First-principles data

an O vacancy with added H near the interface of amorphous HfO2 on amorphous InGaZn4O7, 0.1 Å into the amorphous InGaZn4O7 from interface 2 by r²SCAN (remark: one site in one model; a lower structure may be missing; the passivant doesn't stay bonded at the defect; includes a wider rearrangement of the stack; its depth differs with its charge; not checked against measurements) => binding energy (positive if bound) relative to interstitial H 4.7 Å into the amorphous HfO2 (Fermi level at the VBM of amorphous InGaZn4O7) -0.62 eV, binding energy (positive if bound) relative to interstitial H 4.7 Å into the amorphous HfO2 (Fermi level at mid-gap of amorphous InGaZn4O7) -0.62 eV, binding energy (positive if bound) relative to interstitial H 4.7 Å into the amorphous HfO2 (Fermi level at the CBM of amorphous InGaZn4O7) -0.62 eV